First-principles data

Formula; System; Functional; Remark; Result
gas-phase protonolysis Ir(acac)(cod) + H2O2 → Ir(OOH)(cod) + Hacac; Hacac: acetylacetone (enol), acac: acetylacetonate, cod: 1,5-cyclooctadiene; PBE0-D3(BJ)//ωB97X-D3(BJ); "the same calculation in ωB97M-V missed its lab check on transition metals' reaction enthalpies; a species has a lower, rearranged form; a species is a high-lying singlet, not what would really form"; enthalpy of reaction at 298 K 107.0 kJ mol⁻¹
gas-phase oxidative addition CuCp + SiH2Cl2 → CuH(SiHCl2)Cp; -; ωB97M-V//ωB97X-D3(BJ); "this method missed its lab check on transition metals' reaction enthalpies; a species has a lower, rearranged form; a species is a high-lying triplet, not what would really form"; "enthalpy of reaction at 298 K 159.7 kJ mol⁻¹; Gibbs free energy of the products relative to the reactants at 100 °C and 1 bar 200.1 kJ mol⁻¹; Gibbs free energy of the products relative to the reactants at 200 °C and 1 bar 212.6 kJ mol⁻¹; Gibbs free energy of the products relative to the reactants at 300 °C and 1 bar 225.0 kJ mol⁻¹; Gibbs free energy of the products relative to the reactants at 400 °C and 1 bar 237.4 kJ mol⁻¹"
gas-phase insertion reaction of GeH2 with SiCl(CH3)3 giving CH3GeH2SiCl(CH3)CH3; -; ωB97M-V//ωB97X-D3(BJ); -; "enthalpy of reaction at 298 K -137.7 kJ mol⁻¹; Gibbs free energy of the products relative to the reactants at 100 °C and 1 bar -85.2 kJ mol⁻¹; Gibbs free energy of the products relative to the reactants at 200 °C and 1 bar -70.3 kJ mol⁻¹; Gibbs free energy of the products relative to the reactants at 300 °C and 1 bar -55.5 kJ mol⁻¹; Gibbs free energy of the products relative to the reactants at 400 °C and 1 bar -40.7 kJ mol⁻¹"
SnCl + SiCl4 abstraction channel of the gas-phase SnCl2 + SiCl3 reaction; -; PBE0-D3(BJ)//ωB97X-D3(BJ); -; enthalpy of reaction at 298 K -49.0 kJ mol⁻¹
the gas-phase protolysis SiH2ClF + HF → SiH2F2 + HCl; -; PW6B95-D3(BJ)//ωB97X-D3(BJ); -; enthalpy of reaction at 298 K -48.9 kJ mol⁻¹
abstraction reaction Cu(iPr-amd) + NH2 -> Cu(CH3CH(CH3)NC(CH3)NC(CH3)CH3) + NH3 (gas phase); iPr-amd: N,N'-diisopropylacetamidinate; r²SCAN-D4//ωB97X-D3(BJ); the same calculation in ωB97M-V missed its lab check on transition metals' reaction enthalpies; enthalpy of reaction at 298 K -138.5 kJ mol⁻¹
gas-phase protolysis W((CH3)3CN)2(N(CH3)2)2 + HI → W((CH3)3CN)2(N(CH3)2)I + HN(CH3)2; -; PBE0-D3(BJ)//ωB97X-D3(BJ); the same calculation in ωB97M-V missed its lab check on transition metals' reaction enthalpies; enthalpy of reaction at 298 K -76.3 kJ mol⁻¹
the gas-phase ligand exchange HfI4 + In(CH3)3 → Hf(CH3)I3 + In(CH3)2I; -; CCSD(T)//ωB97X-D3(BJ); not checked against measurements; enthalpy of reaction at 298 K -6.0 kJ mol⁻¹
gas-phase reaction MoOCl4 + Si(OH)(CH3)(OSiH3)2 → Mo(OSi(CH3)(OSiH3)2)(OH)Cl4; "second reactant: a molecular model of a silanol beside a methyl; surface modeled: a low-k organosilicate"; PW6B95-D3(BJ)//ωB97X-D3(BJ); not checked against measurements; enthalpy of reaction at 298 K 1.6 kJ mol⁻¹
metathesis reaction GaF3 + SiCl(CH3)3 → GaClF2 + SiF(CH3)3 in the gas phase; -; PW6B95-D3(BJ)//ωB97X-D3(BJ); not checked against measurements; enthalpy of reaction at 298 K -74.8 kJ mol⁻¹
gas-phase protolysis Ti(N(CH3)2)4 + (CH3)2NNH2 → Ti(CH3N(CH3)NH)(N(CH3)2)3 + HN(CH3)2; -; PW6B95-D3(BJ)//ωB97X-D3(BJ); the same calculation in ωB97M-V missed its lab check on transition metals' reaction enthalpies; enthalpy of reaction at 298 K -24.9 kJ mol⁻¹
gas-phase conversion of SiI2(OCH3)2 to SiI3OCH3 via protonolysis by HI with release of CH3OH; -; r²SCAN-D4//ωB97X-D3(BJ); -; enthalpy of reaction at 298 K 46.3 kJ mol⁻¹
metathesis reaction WBr5 + AlCl3 → WBr4Cl + AlBrCl2 in the gas phase; -; PW6B95-D3(BJ)//ωB97X-D3(BJ); "not checked against measurements; strong spin-orbit coupling is left out"; enthalpy of reaction at 298 K 3.1 kJ mol⁻¹
the gas-phase protolysis Zr(N(CH3)2)4 + HI → Zr(N(CH3)2)3I + HN(CH3)2; -; ωB97M-V//ωB97X-D3(BJ); this method missed its lab check on transition metals' reaction enthalpies; "enthalpy of reaction at 298 K -115.6 kJ mol⁻¹; Gibbs free energy of the products relative to the reactants at 100 °C and 1 bar -119.3 kJ mol⁻¹; Gibbs free energy of the products relative to the reactants at 200 °C and 1 bar -120.9 kJ mol⁻¹; Gibbs free energy of the products relative to the reactants at 300 °C and 1 bar -122.4 kJ mol⁻¹; Gibbs free energy of the products relative to the reactants at 400 °C and 1 bar -123.9 kJ mol⁻¹"
gas-phase conversion of WO2ClF to WO2F2 via protonolysis by HF with release of HCl; -; ωB97M-V//ωB97X-D3(BJ); this method missed its lab check on transition metals' reaction enthalpies; "enthalpy of reaction at 298 K -6.2 kJ mol⁻¹; Gibbs free energy of the products relative to the reactants at 100 °C and 1 bar -4.8 kJ mol⁻¹; Gibbs free energy of the products relative to the reactants at 200 °C and 1 bar -4.4 kJ mol⁻¹; Gibbs free energy of the products relative to the reactants at 300 °C and 1 bar -3.9 kJ mol⁻¹; Gibbs free energy of the products relative to the reactants at 400 °C and 1 bar -3.5 kJ mol⁻¹"
gas-phase protolysis Co(EtCp)2 + CH3OH → Co(CH3O)(EtCp) + EtCpH; EtCpH: 1-ethylcyclopentadiene; r²SCAN-D4//ωB97X-D3(BJ); the same calculation in ωB97M-V missed its lab check on transition metals' reaction enthalpies; enthalpy of reaction at 298 K 130.4 kJ mol⁻¹
gas-phase reaction Ru(EtCp)(dmpd) + Si(NH2)4 → Ru(dmpd)(NH2) + Si(NH2)3(cyclo[C(CH2CH3)CHCHCHCH]); "second reactant: a molecular model of an amino group; surface modeled: silicon nitride; dmpd: 2,4-dimethylpentadienyl"; PBE0-D3(BJ)//ωB97X-D3(BJ); not checked against measurements; enthalpy of reaction at 298 K 296.6 kJ mol⁻¹
gas-phase insertion reaction of GeH2 with TaI5 giving Ta(GeH2I)I4; -; PW6B95-D3(BJ)//ωB97X-D3(BJ); "the same calculation in ωB97M-V missed its lab check on transition metals' reaction enthalpies; the bond is only partly broken in the product"; enthalpy of reaction at 298 K -190.0 kJ mol⁻¹
OsO4 + GeH4 → OsO2(GeH3O)(OH) (addition, gas phase); -; PBE0-D3(BJ)//ωB97X-D3(BJ); not checked against measurements; enthalpy of reaction at 298 K -139.9 kJ mol⁻¹
the gas-phase reaction Hf(MeCp)2(CH3)2 + SiF(OH)(OSiH3)2 → Hf(OSiF(OSiH3)2)(MeCp)(CH3)2 + MeCpH; "second reactant: a molecular model of a silanol beside a fluoride; surface modeled: silica; MeCpH: 1-methylcyclopentadiene"; PBE0-D3(BJ)//ωB97X-D3(BJ); not checked against measurements; enthalpy of reaction at 298 K -18.4 kJ mol⁻¹
the gas-phase reaction MoH2Cp2 + cyclo[NHSiH2NHSiH2] → MoH(cyclo[NSiH2NHSiH2])Cp2 + H2; "second reactant: a molecular model of a silazane ring of two Si; surface modeled: silicon nitride"; ωB97M-V//ωB97X-D3(BJ); "not checked against measurements; a structure keeps a stray imaginary mode"; "enthalpy of reaction at 298 K 26.9 kJ mol⁻¹; Gibbs free energy of the products relative to the reactants at 100 °C and 1 bar 44.3 kJ mol⁻¹; Gibbs free energy of the products relative to the reactants at 200 °C and 1 bar 49.8 kJ mol⁻¹; Gibbs free energy of the products relative to the reactants at 300 °C and 1 bar 55.2 kJ mol⁻¹; Gibbs free energy of the products relative to the reactants at 400 °C and 1 bar 60.6 kJ mol⁻¹"
gas-phase conversion of Al(CH3)2Cl to Al(CH3)(OOH)Cl via protonolysis by H2O2 with release of CH4; -; PW6B95-D3(BJ)//ωB97X-D3(BJ); -; enthalpy of reaction at 298 K -153.4 kJ mol⁻¹
gas-phase abstraction Ti(N(CH3)2)3Cp + OH → Ti(CH3NCH2)(N(CH3)2)2Cp + H2O; -; ωB97M-V//ωB97X-D3(BJ); this method missed its lab check on transition metals' reaction enthalpies; "enthalpy of reaction at 298 K -170.8 kJ mol⁻¹; Gibbs free energy of the products relative to the reactants at 100 °C and 1 bar -175.2 kJ mol⁻¹; Gibbs free energy of the products relative to the reactants at 200 °C and 1 bar -176.1 kJ mol⁻¹; Gibbs free energy of the products relative to the reactants at 300 °C and 1 bar -177.1 kJ mol⁻¹; Gibbs free energy of the products relative to the reactants at 400 °C and 1 bar -177.9 kJ mol⁻¹"
metathesis reaction Hf(CH3O)(CH3)3 + Al(CH3)3 → Hf(CH3)4 + Al(CH3O)(CH3)2 in the gas phase; -; PBE0-D3(BJ)//ωB97X-D3(BJ); not checked against measurements; enthalpy of reaction at 298 K 52.4 kJ mol⁻¹
the gas-phase protolysis Nb(CH3)3Cl2 + N2H4 → Nb(NH2NH)(CH3)2Cl2 + CH4; -; CCSD(T)//ωB97X-D3(BJ); the same calculation in ωB97M-V missed its lab check on transition metals' reaction enthalpies; enthalpy of reaction at 298 K -166.9 kJ mol⁻¹
the gas-phase insertion Al(CH3)2Cl + SiHCl → Al(SiHClCH3)(CH3)Cl; -; ωB97M-V//ωB97X-D3(BJ); -; "enthalpy of reaction at 298 K -175.1 kJ mol⁻¹; Gibbs free energy of the products relative to the reactants at 100 °C and 1 bar -115.2 kJ mol⁻¹; Gibbs free energy of the products relative to the reactants at 200 °C and 1 bar -98.6 kJ mol⁻¹; Gibbs free energy of the products relative to the reactants at 300 °C and 1 bar -82.1 kJ mol⁻¹; Gibbs free energy of the products relative to the reactants at 400 °C and 1 bar -65.6 kJ mol⁻¹"
metathesis reaction W(CH3)6 + Si2H6 → WH(CH3)5 + CH3SiH2SiH3 in the gas phase; -; PBE0-D3(BJ)//ωB97X-D3(BJ); not checked against measurements; enthalpy of reaction at 298 K -48.2 kJ mol⁻¹
abstraction by O in the gas phase, Al(CH3CH(CH3)O)(CH3)2 + O → Al(CH3C(CH3)O)(CH3)2 + OH; -; ωB97M-V//ωB97X-D3(BJ); -; "enthalpy of reaction at 298 K -44.1 kJ mol⁻¹; Gibbs free energy of the products relative to the reactants at 100 °C and 1 bar -54.9 kJ mol⁻¹; Gibbs free energy of the products relative to the reactants at 200 °C and 1 bar -58.1 kJ mol⁻¹; Gibbs free energy of the products relative to the reactants at 300 °C and 1 bar -61.4 kJ mol⁻¹; Gibbs free energy of the products relative to the reactants at 400 °C and 1 bar -64.8 kJ mol⁻¹"
gas-phase oxidative-addition pathway from Pt(CH3)2(CO)2 + SiH2Cl2 to Pt(SiH2Cl)(CH3)2Cl(CO)2; -; ωB97M-V//ωB97X-D3(BJ); "this method missed its lab check on transition metals' reaction enthalpies; the path may end in a higher isomer of the product"; "enthalpy of reaction at 298 K 47.8 kJ mol⁻¹; Gibbs free energy of the products relative to the reactants at 100 °C and 1 bar 113.8 kJ mol⁻¹; Gibbs free energy of the products relative to the reactants at 200 °C and 1 bar 132.0 kJ mol⁻¹; Gibbs free energy of the products relative to the reactants at 300 °C and 1 bar 150.0 kJ mol⁻¹; Gibbs free energy of the products relative to the reactants at 400 °C and 1 bar 168.0 kJ mol⁻¹"
gas-phase abstraction reaction between Ir(Me-amd)(CO)2 and oxygen atoms producing Ir(CH3NC(CH2)NCH3)(CO)2 plus OH; Me-amd: N,N'-dimethylacetamidinate; ωB97M-V//ωB97X-D3(BJ); this method missed its lab check on transition metals' reaction enthalpies; "enthalpy of reaction at 298 K -26.9 kJ mol⁻¹; Gibbs free energy of the products relative to the reactants at 100 °C and 1 bar -34.9 kJ mol⁻¹; Gibbs free energy of the products relative to the reactants at 200 °C and 1 bar -37.7 kJ mol⁻¹; Gibbs free energy of the products relative to the reactants at 300 °C and 1 bar -40.6 kJ mol⁻¹; Gibbs free energy of the products relative to the reactants at 400 °C and 1 bar -43.8 kJ mol⁻¹"
the gas-phase silylation InF3 + SiH2Cl2 → In(SiHCl2)F2 + HF; -; CCSD(T)//ωB97X-D3(BJ); not checked against measurements; enthalpy of reaction at 298 K -1.8 kJ mol⁻¹
the gas-phase ligand exchange Sn(CH3)3Cl + Al(CH3)3 → Sn(CH3)4 + Al(CH3)2Cl; -; r²SCAN-D4//ωB97X-D3(BJ); not checked against measurements; enthalpy of reaction at 298 K -42.2 kJ mol⁻¹